Simulation summary

r2SCAN+rVV10 gives IrCu3Ag2 [P-3m1] a formation energy of 0.1 eV/atom.
DFT-PBEsol gives hexagonal SrRhAs [P6₃/mmc] a formation energy of -0.8 eV/atom.